compound	symmetry	method	remark	E_mix (ref. MgCd2HgTe4 and MgZn2HgTe4, both I-4) [meV atom⁻¹]
MgZnCdHgTe4	I-4	DFT-LDA	doubtful: it includes the strain energy of another functional's geometry	1.437